- CuIr5Sc6 (Immm): r²SCAN orbital-resolved DOS at EF for Sc 3d (eV⁻¹ per Sc atom) 0.33, orbital-resolved DOS at EF for Ir 5d (eV⁻¹ per Ir atom) 0.20, orbital-resolved DOS at EF for Cu 3d (eV⁻¹ per Cu atom) 0.18
- SZn (P3m1): r2SCAN shifted to the HSE06 gap absorption threshold for vertical transitions at α = 1 μm⁻¹ 3.43 eV, theoretical absorption onset relative to the band gap 0.03 eV, absorption threshold for vertical transitions at α = 10 μm⁻¹ 4.65 eV, absorption coefficient at 589 nm from direct transitions 0.00 per μm, ideal solar conversion efficiency of a 0.5 micron thick PV cell without phonon-assisted absorption 1.5 %